compound & symmetry & case & experiment & functional & remark & result \\
\hline
EuFe$_{2}$Co$_{2}$Ge$_{2}$ & Pnnm, orthorhombic & - & - & PBE+U & - & highest spin moment of any atom 6.710 μ_B \\
MnSiN2 & Pna21 & +3.6% biaxial strain in the (001) plane & - & r²SCAN & - & highest spin moment of any atom 3.851 μ_B \\
LiYV$_{3}$O$_{8}$ & P3m1, trigonal & - & - & r²SCAN & - & highest spin moment of any atom 1.010 μ_B \\
cubic perovskite SrCoO$_{3}$ & - & -1.6% (001) biaxial strain & SrCoO3 (cubic perovskite, Pm-3m): ordered moment 2.5 μB (single crystal, for Co, high-pressure synthesis) & HSE06 & - & highest spin moment of any atom 2.026 μ_B \\
K$_{2}$Ag$_{4}$Fe$_{2}$O$_{5}$ & P2$_{1}$/c, monoclinic & - & - & PBE+U & - & highest spin moment of any atom 3.680 μ_B \\
Ba2YV3O8 & Cmmm & - & - & r²SCAN & - & highest spin moment of any atom 1.850 μ_B \\
Na$_{4}$CuNiF$_{8}$ & I4/mcm, tetragonal & - & - & PBE+U & - & highest spin moment of any atom 1.850 μ_B \\
EuIn$_{2}$Si$_{2}$ & P4mm, tetragonal & -1.2% uniaxial deformation along [001] & - & PBEsol & - & highest spin moment of any atom 6.553 μ_B; strain-induced change in total energy 0.895 meV/atom; longitudinal stress in uniaxial tension (+) or compression (−) -0.609 GPa \\
ScBi$_{2}$FeO$_{6}$ & R3, rhombohedral & +1.5% uniaxial deformation along [0001] & - & PBE & not the ground state & highest spin moment of any atom 4.138 μ_B \\
Fe$_{4}$O$_{5}$ & Cmcm, orthorhombic & - & - & HSE06 & not the ground state & highest spin moment of any atom 3.825 μ_B \\
O3-type NaRuO$_{2}$ & - & - & - & RPBE & - & highest spin moment of any atom 0.842 μ_B \\
Hf$_{2}$Ti$_{2}$VN$_{5}$ & Imm2, orthorhombic & - & - & PBEsol & doubtful & highest spin moment of any atom 0.292 μ_B \\